DFT results

CH₃N(C)CH(ads) on Ru(0001) by rev-vdW-DF2 → Bader charge on the adsorbate (net) -0.65 e, adsorbate-induced work function change, one adsorbate per 1.02 nm² -0.90 eV, ω_max of the adsorbate (harmonic) 3053 cm-1
atomic Br adsorbed on Al/Sc-terminated Al3Sc(111) precovered with 13.8 Al per nm², surface cell area 1.16 nm² by rev-vdW-DF2 → Bader charge on the adsorbate (net) -0.80 e, change in work function due to adsorption 0.12 eV, ω_max of the adsorbate (harmonic) 126 cm-1
Ti(cyclo[CCHCHCHCH])Cl3 adsorbed on Si-terminated C49-TiSi2(021) (axes a < c < b) by rev-vdW-DF2 → Bader charge on the adsorbate (net) -0.89 e, adsorbate-induced work function change, one adsorbate per 1.36 nm² 0.01 eV, ω_max of the adsorbate (harmonic) 3149 cm-1
IrO(CH₂CHCH₂)(ads) on Ir(111) by rev-vdW-DF2 → Bader charge on the adsorbate (net) -0.09 e, adsorbate-induced work function change, one adsorbate per 1.03 nm² -0.37 eV, ω_max of the adsorbate (harmonic) 3014 cm-1
SiHN(CH₃)₂ on the Mo/Si-terminated (110) surface of tetragonal MoSi₂ by rev-vdW-DF2 → Bader charge on the adsorbate (net) -0.19 e, adsorbate-induced work function change, one adsorbate per 1.25 nm² -0.45 eV, ω_max of the adsorbate (harmonic) 2986 cm-1
Mo(C₂H₅)F₂(ads) on Mo(110) by rev-vdW-DF2 → Bader charge on the adsorbate (net) -0.72 e, adsorbate-induced work function change, one adsorbate per 1.12 nm² 0.39 eV, ω_max of the adsorbate (harmonic) 2995 cm-1
Rh(CF₃C(O)CC(CF₃)O)* on Rh(111) by rev-vdW-DF2 → Bader charge on the adsorbate (net) -0.80 e, adsorbate-induced work function change, one adsorbate per 1.57 nm² 0.34 eV, ω_max of the adsorbate (harmonic) 1262 cm-1
pyridine adsorbed on bare α-quartz SiO2(0001), closed by siloxane bridges, not dissociated, surface concentration 0.70E14 cm-2 by r²SCAN+rVV10 → Bader charge on the adsorbate (net, positive for electron loss) 0.02 e, shift in the local vacuum level above the surface upon adsorption -0.12 eV
atomic H adsorbed on Ge(100)-(2×1), with one OH and one H on each dimer, and every OH on the same side of the row, 0.78 adsorbates per nm² by r²SCAN+rVV10 (remark: at best metastable, as a reacted form is lower in r2SCAN+rVV10; a bond of the surface opens) → Bader charge on the adsorbate (net, positive for electron loss) -0.32 e, shift in the local vacuum level above the surface upon adsorption -0.09 eV, unsigned net spin moment of the adsorbate by Hirshfeld population analysis 0.02 μB
V(NMe2)4 adsorbed on hydroxylated α-Al2O3(0001), with 15.3 bridging OH per nm², not dissociated, surface concentration 0.73E14 cm-2 by r²SCAN+rVV10 → Bader charge on the adsorbate (net, positive for electron loss) 0.01 e, shift in the local vacuum level above the surface upon adsorption -0.08 eV, unsigned net spin moment of the adsorbate by Hirshfeld population analysis 1.02 μB
atomic oxygen adsorbed on Si-terminated CoSi₂(111) by rev-vdW-DF2 → Bader charge on the adsorbate (net) -1.33 e, adsorbate-induced work function change, one adsorbate per 1.12 nm² 0.18 eV, ω_max of the adsorbate (harmonic) 711 cm-1
CH₃ on clean TiN(100), not dissociated, surface concentration 0.86E14 cm-2 by r²SCAN+rVV10 → Bader charge on the adsorbate (net, positive for electron loss) -0.55 e, adsorbate-induced work function change 0.46 eV, unsigned net spin moment of the adsorbate by Hirshfeld population analysis 0.00 μB